Mn3Cr4CmO12 in Im-3 was studied in r2SCAN+U, where its number of electrons in occupied 5f states per curium atom equals 7.1, its centre of the filled Cm 5f band with respect to the valence band maximum equals -1.76 eV, its n(O 2p) per atom summed over filled states equals 5.0 and its occupied O 2p band center relative to the valence band maximum equals -3.94 eV.
K₃EuF₇ in Cm was studied in r²SCAN, where its n(F 2p) per atom summed over filled states equals 5.6 and its occupied F 2p band center relative to the valence band maximum equals -1.17 eV.
Na₅W₁₄O₄₄ in P1̄ was studied in r2SCAN+U, where its n(W 5d) per atom summed over filled states equals 3.0, its occupied W 5d band center relative to the Fermi level equals -6.93 eV, its n(O 2p) per atom summed over filled states equals 4.8 and its occupied O 2p band center relative to the Fermi level equals -5.38 eV.
C₁₁H₈Cl₂N₂O₂ in P1̄ was studied in r2SCAN+rVV10, where its n(C 2p) per atom summed over filled states equals 2.6, its occupied C 2p band center relative to the valence band maximum equals -5.38 eV, its n(H 1s) per atom summed over filled states equals 0.7, its occupied H 1s band center relative to the valence band maximum equals -6.43 eV, its n(O 2p) per atom summed over filled states equals 4.4 and its occupied O 2p band center relative to the valence band maximum equals -4.55 eV.
Rb₂CaCuCl₅ in Cmc2₁ was studied in r2SCAN+rVV10, where its n(Rb 4p) per atom summed over filled states equals 6.0, its occupied Rb 4p band center relative to the valence band maximum equals -10.77 eV, its n(Cu 3d) per atom summed over filled states equals 9.9, its occupied Cu 3d band center relative to the valence band maximum equals -0.71 eV, its n(Cl 3p) per atom summed over filled states equals 5.7 and its occupied Cl 3p band center relative to the valence band maximum equals -3.82 eV.
Within r²SCAN, Pd₂Au₂Zn₅ in P1̄ is found to have a n(Pd 4d) per atom summed over filled states of 9.6, an occupied Pd 4d band center relative to the Fermi level of -3.21 eV, a n(Au 5d) per atom summed over filled states of 9.8, an occupied Au 5d band center relative to the Fermi level of -5.11 eV, a n(Zn 3d) per atom summed over filled states of 10 and an occupied Zn 3d band center relative to the Fermi level of -7.72 eV.
BiCrTe₂ in R3̄m was studied in r2SCAN+rVV10, where its n(Te 5s) per atom summed over filled states equals 1.8, its occupied Te 5s band center relative to the Fermi level equals -11.54 eV, its n(Te 5p) per atom summed over filled states equals 4.4 and its occupied Te 5p band center relative to the Fermi level equals -3.13 eV.
Within r²SCAN, SrFeIrAs2 in I-4m2 is found to have a n(Fe 3d) per atom summed over filled states of 6.7, an occupied Fe 3d band center relative to the Fermi level of -3.15 eV, a n(Ir 5d) per atom summed over filled states of 8.1, an occupied Ir 5d band center relative to the Fermi level of -3.39 eV, a n(As 4s) per atom summed over filled states of 1.7 and an occupied As 4s band center relative to the Fermi level of -12.02 eV.